First-principles data

Calculations on a nanosheet of SbNbSe4 (+3% biaxial strain in its plane) with PET-OMat-S (machine-learned potential) yield an energy relative to the unstrained structure of 14.99 meV atom⁻¹ and a mean normal membrane stress (tension positive) of 1.757 N/m.
Calculations on a nanosheet of ordered GaSe0.5S0.5 (+3% biaxial strain in its plane) with PBE+D3(BJ) yield an energy relative to the unstrained structure of 15.27 meV atom⁻¹ and a mean normal membrane stress (tension positive) of 2.586 N/m.
Calculations on orthorhombic Ni2CoSi6 (space group Immm, orthorhombic) (-0.5% biaxial strain in the (001) plane) with MACE-MPA-0 (machine-learned potential) yield an energy relative to the unstrained structure of 0.606 meV atom⁻¹ and an average in-plane stress (tensile positive) of -1.478 GPa.
Calculations on 8H-SiC (space group P63mc) (+1% biaxial strain in the (0001) plane) with MEAM (force field) yield an energy relative to the unstrained structure of 3.498 meV atom⁻¹ and an average in-plane stress (tensile positive) of 5.347 GPa.
With GGA-PBEsol, we obtain for monoclinic Sc2Te3 (space group C2/c, monoclinic) (+3% biaxial strain in the (001) plane) an energy relative to the unstrained structure of 10.27 meV atom⁻¹ and an average in-plane stress (tensile positive) of 2.256 GPa.
Calculations on monoclinic ZrHf2GeO8 (space group P2/m, monoclinic) (-1% biaxial strain in the (001) plane) with MACE-MPA-0 (machine-learned potential) yield an energy relative to the unstrained structure of 2.037 meV atom⁻¹ and an average in-plane stress (tensile positive) of -2.692 GPa.
Calculations on rhombohedral Ge2ZrSnO6 (space group R3m, rhombohedral) (+1% biaxial strain in the (10-10) plane) with GGA-PBEsol yield an energy relative to the unstrained structure of 1.293 meV atom⁻¹ and an average in-plane stress (tensile positive) of 1.656 GPa.
Calculations on monoclinic ordered W0.5Mo0.5O3 (space group P2_1/m, monoclinic) (+2% biaxial strain in the (001) plane) with PET-MAD-S 1.6 (machine-learned potential) yield an energy relative to the unstrained structure of 8.099 meV atom⁻¹ and an average in-plane stress (tensile positive) of 4.545 GPa.
With MACE-MPA-0+D3(BJ) (machine-learned potential), we obtain for hexagonal AgCs3O (space group P6_3/mmc, hexagonal) (-1% biaxial strain in the (10-10) plane) an energy relative to the unstrained structure of 0.704 meV atom⁻¹ and an average in-plane stress (tensile positive) of -0.303 GPa.
With PET-OMAD-S+D3(BJ) (machine-learned potential), we obtain for trigonal ordered WSe1.25Te0.75 (space group P3m1, trigonal) (-3.6% biaxial strain in the (0001) plane, other dimensions held) an energy relative to the unstrained structure of 42.26 meV atom⁻¹ and an average in-plane stress (tensile positive) of -9.928 GPa.
With GGA-PBEsol, we obtain for Cd7HgS8 (space group Cm) (+1% biaxial strain in the (010) plane) an energy relative to the unstrained structure of 1.071 meV atom⁻¹ and an average in-plane stress (tensile positive) of 0.818 GPa.
With GGA-PBE, we obtain for monoclinic Ga4PAs2Sb (space group Pm, monoclinic) (-3.6% biaxial strain in the (001) plane) an energy relative to the unstrained structure of 27.57 meV atom⁻¹ and an average in-plane stress (tensile positive) of -5.037 GPa.
With PET-OMAD-S+D3(BJ) (machine-learned potential), we obtain for monoclinic Ga7InSe4S4 (space group Cm, monoclinic) (+2% uniaxial strain along [010]) an energy relative to the unstrained structure of 2.324 meV atom⁻¹ and a uniaxial normal stress (compression negative) of 1.644 GPa.
Calculations on trigonal ordered Ga0.625Al0.375N (space group P3m1, trigonal) (+1% uniaxial strain along [1-100]) with PET-MAD-S 1.6 (machine-learned potential) yield an energy relative to the unstrained structure of 1.110 meV atom⁻¹ and a uniaxial normal stress (compression negative) of 3.150 GPa.
With DFT-LDA, we obtain for tetragonal SnTiBa2O6 (space group P4/mmm, tetragonal) (+1.5% biaxial strain in the (001) plane) an energy relative to the unstrained structure of 6.561 meV atom⁻¹ and an average in-plane stress (tensile positive) of 5.291 GPa.
With GGA-PBE, we obtain for orthorhombic Ba2OI2 (space group Ibam, orthorhombic) (-0.75% biaxial strain in the (001) plane) an energy relative to the unstrained structure of 0.698 meV atom⁻¹ and an average in-plane stress (tensile positive) of -0.338 GPa.
Calculations on rhombohedral HfGe4SiN8 (space group R3m, rhombohedral) (-1.6% biaxial strain in the (10-10) plane) with SevenNet-0 (machine-learned potential) yield an energy relative to the unstrained structure of 5.986 meV atom⁻¹ and an average in-plane stress (tensile positive) of -5.737 GPa.
Calculations on In5P3As2 (space group I-4m2) (-1% uniaxial strain along [100]) with GGA-PBE yield an energy relative to the unstrained structure of 0.672 meV atom⁻¹ and a uniaxial normal stress (compression negative) of -0.774 GPa.
Calculations on cadmoselite (CdSe) (+3% uniaxial strain along [0001], other dimensions held) with optB88-vdW yield an energy relative to the unstrained structure of 6.308 meV atom⁻¹ and a uniaxial normal stress (compression negative) of 2.214 GPa.
Calculations on monoclinic ordered Si2.5Ge0.5N4 (space group Cc, monoclinic) (+2% biaxial strain in the (001) plane, other dimensions held) with CHGNet 0.3.0 (machine-learned potential) yield an energy relative to the unstrained structure of 10.48 meV atom⁻¹ and an average in-plane stress (tensile positive) of 7.456 GPa.
Calculations on NaBaZrBiO6 (space group F-43m) (+1% biaxial strain in the (001) plane, other dimensions held) with PET-OMat-S (machine-learned potential) yield an energy relative to the unstrained structure of 2.984 meV atom⁻¹ and an average in-plane stress (tensile positive) of 3.106 GPa.
With SevenNet-0+D3(BJ) (machine-learned potential), we obtain for K2CO3 (space group P63/mmc) (+1.5% uniaxial strain along [0001]) an energy relative to the unstrained structure of 0.207 meV atom⁻¹ and a uniaxial normal stress (compression negative) of 0.267 GPa.
With PET-MAD-S 1.6 (machine-learned potential), we obtain for orthorhombic SnGeSi2O8 (space group Imm2, orthorhombic) (+1.5% uniaxial strain along [010]) an energy relative to the unstrained structure of 2.737 meV atom⁻¹ and a uniaxial normal stress (compression negative) of 6.177 GPa.
With GGA-PBE, we obtain for trigonal Cd6SSe5 (space group P3m1, trigonal) (+1.12% shear strain between [0001] and [11-20]) an energy relative to the unstrained structure of 0.154 meV atom⁻¹ and a shearing stress of 0.143 GPa.